Calculated properties

At the HSE06 level, the (10-11) surface of Sr3Bi2 (space group R-3c) (10.4 Å film) shows a conduction band minimum below the vacuum level of 2.70 eV.
According to PBEsol, K₂NaNbSe₄(100) surface (space group I4̄2m, tetragonal) (film thickness 4.0 Å) has a conduction band minimum below the vacuum level of 3.72 eV.
According to TM, ordered In₀.₅Al₀.₅Se(010) surface (space group P1̄, triclinic) (film thickness 5.0 Å) has a conduction band minimum below the vacuum level of 3.59 eV.
According to HSE06, ScBi₂AlO₆(010) surface (space group P2₁/c, monoclinic) (film thickness 11.2 Å) has a conduction band minimum below the vacuum level of 2.80 eV.
At the r²SCAN-L level, lead incorporated on the tin sublattice (Pb_Sn) in a sheet of Hf₂SnSe₆ (1 out of 4) shows a conduction band minimum below the vacuum level of 5.82 eV.
At the GAM level, Cd₂ZnS₃(010) surface (space group Pmn2₁, orthorhombic) (film thickness 12.1 Å) shows a conduction band minimum below the vacuum level of 4.03 eV.
At the r2SCAN level, NaGeP(112̄0) surface (space group P6₃mc, hexagonal) (film thickness 5.4 Å) shows a conduction band minimum below the vacuum level of 2.89 eV.
At the PBEsol level, thorium nitride chloride(101) surface (space group P4/nmm, tetragonal) (film thickness 10.5 Å) shows a conduction band minimum below the vacuum level of 2.05 eV.
At the HSE12s level, a sheet of BeTlSbCl6 (space group P3) (1 layer) (remark: doubtful) shows a conduction band minimum below the vacuum level of 1.54 eV.
According to r2SCAN, an isolated sheet of SnGeS₃ (space group P2₁/c, monoclinic) (layer count 2) has a conduction band minimum below the vacuum level of 3.77 eV.
According to optB88-vdW, CsLiTlBi(112̄0) surface (space group R3m, rhombohedral) (film thickness 7.3 Å) has a conduction band minimum below the vacuum level of 2.82 eV.
According to rVV10, an isolated sheet of ordered W₀.₄Mo₀.₆S₂ (space group Cm, monoclinic) (layer number N = 1) has a conduction band minimum below the vacuum level of 4.35 eV.
At the HSE06 level, Ba₂SH₂(112̄0) surface (space group P3̄m1, trigonal) (film thickness 8.9 Å) shows a conduction band minimum below the vacuum level of 1.08 eV.
At the SCAN level, MgPbSSe(112̄0) surface (space group P6̄m2, hexagonal) (film thickness 8.0 Å) shows a conduction band minimum below the vacuum level of 3.48 eV.
At the SG4 level, Mg₂AuGaSe₄(100) surface (space group I4̄2m, tetragonal) (film thickness 14.8 Å) shows a conduction band minimum below the vacuum level of 4.72 eV.
At the PBEsol level, HgIn₂PbCl₄(010) surface (space group C2/m, monoclinic) (film thickness 4.3 Å) shows a conduction band minimum below the vacuum level of 3.09 eV.
At the HSEsol level, LiGaPb₂O₆(101̄0) surface (space group P3̄1m, trigonal) (film thickness 18.7 Å) shows a conduction band minimum below the vacuum level of 6.38 eV.
According to HSE06, FrNbF₆(112̄0) surface (space group R3̄, rhombohedral) (film thickness 12.2 Å) has a conduction band minimum below the vacuum level of 3.60 eV.
According to r2SCAN, SrMg₂P₂(112̄0) surface (space group P3̄m1, trigonal) (film thickness 12.8 Å) has a conduction band minimum below the vacuum level of 2.39 eV.
At the mBEEF level, ordered K₀.₅Li₀.₅Br(010) surface (space group Cmcm, orthorhombic) (film thickness 21.7 Å) shows a conduction band minimum below the vacuum level of 2.25 eV.
According to r²SCAN+D4, the (010) surface of AgCd2GaSe4 (space group Cm) (8.4 Å film) has a conduction band minimum below the vacuum level of 4.22 eV.
At the LDA level, Sr₄BiBr₅(100) surface (space group C2/m, monoclinic) (film thickness 9.2 Å) shows a conduction band minimum below the vacuum level of 2.42 eV.
According to PBEsol, the (11-20) surface of rhombohedral BaCeO3 (space group R-3c) (9.4 Å film) has a conduction band minimum below the vacuum level of 2.92 eV.
According to vdW-DF2, TiPtO₄(110) surface (space group I4₁md, tetragonal) (film thickness 13.8 Å) has a conduction band minimum below the vacuum level of 6.79 eV.